RPBE//rev-vdW-DF2 gives the reaction CH3CH2CH* → CH3CH2C* + H* on Ir(111) (remark: the saddle is mainly another motion than the bond's breaking; the top lies below the separated reactants or products) an activation barrier relative to the adsorbed reactant of -0.02 eV.
r2SCAN+rVV10//rev-vdW-DF2 gives the fragmentation of Ta(CH<sub>3</sub>CH(CH<sub>2</sub>)CH<sub>3</sub>)Cl<sub>4</sub> into TaCl<sub>4</sub> and CH<sub>3</sub>CH(CH<sub>2</sub>)CH<sub>3</sub> (all adsorbed) on the aluminum-terminated (110) facet of Al<sub>3</sub>Ta (remark: the same calculation in rev-vdW-DF2 missed its lab check) an activation barrier relative to the adsorbed reactant of 0.73 eV.
rev-vdW-DF2 gives the reaction CH2NH* → CH2* + NH* on Si/Ti-terminated C54-TiSi2(131) (axes a < b < c) (remark: this method missed its lab check) an activation barrier relative to the adsorbed reactant of 1.16 eV and a transition-state energy referenced to the vapour-phase reactant of -1.10 eV.
r2SCAN+rVV10//rev-vdW-DF2 gives the reaction Al(CH3)ClF* → AlClF* + CH3* on Al-terminated γ-TiAl(110) (remark: the same calculation in rev-vdW-DF2 missed its lab check; the slab's lower magnetic state isn't used) an activation barrier relative to the adsorbed reactant of 0.64 eV and a transition-state energy referenced to the vapour-phase reactant of -1.38 eV.
r2SCAN+rVV10//rev-vdW-DF2 predicts that AlH(CH<sub>3</sub>)F(a) → AlHF(a) + CH<sub>3</sub>(a) at the Al-terminated RuAl(100) surface (remark: the same calculation in rev-vdW-DF2 missed its lab check) has an activation barrier relative to the adsorbed reactant of 1.60 eV and a transition-state energy referenced to the vapour-phase reactant of -1.04 eV.
rev-vdW-DF2 gives CH<sub>2</sub>C(OH)CHCO(a) → CH<sub>2</sub>C(O)CHCO(a) + H(a) on the Ru(0001) facet (remark: this method missed its lab check) an activation barrier relative to the adsorbed reactant of 0.48 eV and a transition-state energy referenced to the vapour-phase reactant of -3.06 eV.
RPBE//rev-vdW-DF2 predicts that Ta(NH)Cl(ads) → TaNCl(ads) + H(ads) on ε-TaN(10-11) (N termination) has an activation barrier relative to the adsorbed reactant of 0.95 eV.
optB88-vdW//rev-vdW-DF2 predicts that C<sub>2</sub>H<sub>4</sub>* → 2 CH<sub>2</sub>* on Si-terminated Mo<sub>3</sub>Si(110) (remark: the same calculation in rev-vdW-DF2 missed its lab check) has an activation barrier relative to the adsorbed reactant of 0.94 eV and a transition-state energy referenced to the vapour-phase reactant of 0.18 eV.
optB88-vdW//rev-vdW-DF2 gives W(CH<sub>3</sub>)Br(a) → W(CH<sub>3</sub>)(a) + Br(a) on the W(110) facet (remark: the same calculation in rev-vdW-DF2 missed its lab check) an activation barrier relative to the adsorbed reactant of 0.50 eV.
optB88-vdW//rev-vdW-DF2 gives the reaction CH2NCH2* → CH2NCH* + H* on Al/Co-terminated CoAl(110) (remark: the same calculation in rev-vdW-DF2 missed its lab check) an activation barrier relative to the adsorbed reactant of 0.64 eV.
rev-vdW-DF2 predicts that CH<sub>2</sub>NC(a) → CH<sub>2</sub>(a) + CN(a) at the Si-terminated NiSi<sub>2</sub>(111) surface (remark: this method missed its lab check) has an activation barrier relative to the adsorbed reactant of 1.05 eV.
optB88-vdW//rev-vdW-DF2 gives the reaction HCl* → Cl* + H* on Si-terminated CoSi2(111) precovered with 5.4 SiCl per nm² (in-plane cell area 1.12 nm²) (remark: the same calculation in rev-vdW-DF2 missed its lab check on clean surfaces' barriers) an activation barrier relative to the adsorbed reactant of 0.31 eV, an E<sub>a</sub>,rev (from separately adsorbed products) of 0.86 eV, a transition-state energy referenced to the vapour-phase reactant of -0.05 eV and a difference in gas-referenced transition-state energy between the covered and clean surfaces (covered − clean) of -0.07 eV.
r2SCAN+rVV10//rev-vdW-DF2 gives the reaction Al(N(CH3)2)2(Cp)* → Al(N(CH3)2)(Cp)* + N(CH3)2* on Al-terminated Al3Ti(110) (remark: the same calculation in rev-vdW-DF2 missed its lab check) an activation barrier relative to the adsorbed reactant of 0.47 eV and a transition-state energy referenced to the vapour-phase reactant of -2.37 eV.
optB88-vdW//rev-vdW-DF2 predicts that the reaction HfCl* → Hf* + Cl* on Si-terminated HfSi(210) (axes b < c < a) (remark: the same calculation in rev-vdW-DF2 missed its lab check) has an activation barrier relative to the adsorbed reactant of 1.16 eV.
r2SCAN+rVV10//rev-vdW-DF2 predicts that loss of one Cl atom from adsorbed MoCl<sub>4</sub> to the surface, forming MoCl<sub>3</sub>* and Cl*, on Si-terminated MoSi<sub>2</sub>(112) in the tetragonal phase (remark: the same calculation in rev-vdW-DF2 missed its lab check; the barrier may be too low, as DFT didn't follow the whole path; it probably has a faster way to split) has an activation barrier relative to the adsorbed reactant of 0.02 eV and a transition-state energy referenced to the vapour-phase reactant of -2.69 eV.
rev-vdW-DF2 predicts that splitting of chemisorbed CH<sub>3</sub>C(CH<sub>2</sub>)N into adsorbed CH<sub>3</sub>CCH<sub>2</sub> and a nitrogen adatom on Al-terminated θ-CuAl<sub>2</sub>(001) (remark: this method missed its lab check) has an activation barrier relative to the adsorbed reactant of 1.12 eV.
rev-vdW-DF2 gives CHC* → C2* + H* on Si-precovered Co/Si-terminated CoSi(100) (13.7 Si/nm²) (in-plane cell area 1.17 nm²) (remark: this method missed its lab check on clean surfaces' barriers) an activation barrier relative to the adsorbed reactant of 1.87 eV and a difference in gas-referenced transition-state energy between the covered and clean surfaces (covered − clean) of 0.88 eV.
optB88-vdW//rev-vdW-DF2 gives the reaction Ti(NH2)I* → TiI* + NH2* on N/Ti-terminated TiN(100) (remark: the same calculation in rev-vdW-DF2 missed its lab check) an activation barrier relative to the adsorbed reactant of 1.95 eV.
optB88-vdW//rev-vdW-DF2 gives the reaction Rh(acac)(cod)* → Rh(cyclo[CH2CH2CHCHCH2CHCHCH])(acac)* + H* on Rh(111) precovered with 5.1 H per nm² (1.57 nm² cell, acac: acetylacetonate, cod: 1,5-cyclooctadiene) (remark: the same calculation in rev-vdW-DF2 missed its lab check on clean surfaces' barriers) an activation barrier relative to the adsorbed reactant of 1.01 eV.
optB88-vdW//rev-vdW-DF2 predicts that Si<sub>2</sub>H<sub>6</sub>(ads) → 2 SiH<sub>3</sub>(ads) on Mo(110) with 10.7 preadsorbed O atoms per nm² (in-plane cell area 1.12 nm²) (remark: the same calculation in rev-vdW-DF2 missed its lab check on clean surfaces' barriers; the layer rearranges into a higher form than its reference, and a lower one may exist; an adsorbate has partly split; an adsorbed state may be short-lived; it may split as it lands; the layer has a lower arrangement that the search missed) has an activation barrier relative to the adsorbed reactant of 0.57 eV.
rev-vdW-DF2 predicts that the reaction CH2NH* → CHNH* + H* on Al/Ni-terminated NiAl(110) (remark: this method missed its lab check) has an activation barrier relative to the adsorbed reactant of 0.46 eV and a transition-state energy referenced to the vapour-phase reactant of -0.72 eV.
r2SCAN+rVV10//rev-vdW-DF2 gives the reaction CH3CH2CH2* → CH3CH2CH* + H* on Al/Sc-terminated Al3Sc(111) (remark: the same calculation in rev-vdW-DF2 missed its lab check) an activation barrier relative to the adsorbed reactant of 0.96 eV.
RPBE//rev-vdW-DF2 predicts that dissociation of adsorbed SiH<sub>2</sub>OCH<sub>3</sub> into SiHOCH<sub>3</sub>* and H* on Si-terminated TaSi<sub>2</sub>(10-12) (remark: the surface itself rearranges) has an activation barrier relative to the adsorbed reactant of 0.38 eV.
optB88-vdW//rev-vdW-DF2 predicts that the decomposition of adsorbed SiHBr to adsorbed SiBr and adsorbed H on silicon-terminated TiSi(210) (indexed with b < c < a) (remark: the same calculation in rev-vdW-DF2 missed its lab check) has an activation barrier relative to the adsorbed reactant of 0.48 eV.
optB88-vdW//rev-vdW-DF2 predicts that the reaction cyclo[CH2CH2CH2CH2CHCH]* → cyclo[CH2CH2CH2CHCHCH]* + H* on Ru/Si-terminated CsCl-type RuSi(110) (remark: the same calculation in rev-vdW-DF2 missed its lab check) has an activation barrier relative to the adsorbed reactant of 0.94 eV and a transition-state energy referenced to the vapour-phase reactant of 0.02 eV.
optB88-vdW//rev-vdW-DF2 predicts that the reaction Pt(MeCp)(CH2)(CH3)2* → Pt(MeCp)(CH3)2* + CH2* on Pt(111) (remark: the same calculation in rev-vdW-DF2 missed its lab check) has an activation barrier relative to the adsorbed reactant of 0.28 eV.
r2SCAN+rVV10//rev-vdW-DF2 predicts that CH<sub>3</sub>OH(ads) → CH<sub>3</sub>(ads) + OH(ads) on Ni(111) (remark: the same calculation in rev-vdW-DF2 missed its lab check) has an activation barrier relative to the adsorbed reactant of 1.74 eV and a transition-state energy referenced to the vapour-phase reactant of 0.99 eV.
rev-vdW-DF2 gives the reaction AlF2* → AlF* + F* on Al/Rh-terminated RhAl(110) (remark: this method missed its lab check) an activation barrier relative to the adsorbed reactant of 0.85 eV.
optB88-vdW//rev-vdW-DF2 gives the surface reaction Ni(CO)<sub>4</sub>(a) → Ni(CO)<sub>3</sub>(a) + CO(a) on NiSi(010) terminated by both Ni and Si atoms (cell with b < a < c) (remark: the same calculation in rev-vdW-DF2 missed its lab check; it probably has a faster way to split) an activation barrier relative to the adsorbed reactant of 0.20 eV and a transition-state energy referenced to the vapour-phase reactant of -1.28 eV.
RPBE//rev-vdW-DF2 gives the reaction Mo(OH)Cl* → Mo(OH)* + Cl* on Mo/N-terminated β-Mo2N(001) an activation barrier relative to the adsorbed reactant of 0.61 eV.
optB88-vdW//rev-vdW-DF2 gives loss of one H atom from adsorbed SiH<sub>2</sub>OH to the surface, forming SiHOH* and H*, on Si-terminated WSi<sub>2</sub>(112) in the tetragonal phase (remark: the same calculation in rev-vdW-DF2 missed its lab check) an activation barrier relative to the adsorbed reactant of 0.66 eV.
optB88-vdW//rev-vdW-DF2 gives CH<sub>2</sub>NH<sub>2</sub>(ads) → CH<sub>2</sub>(ads) + NH<sub>2</sub>(ads) on Co(0001) (remark: the same calculation in rev-vdW-DF2 missed its lab check) an activation barrier relative to the adsorbed reactant of 0.93 eV.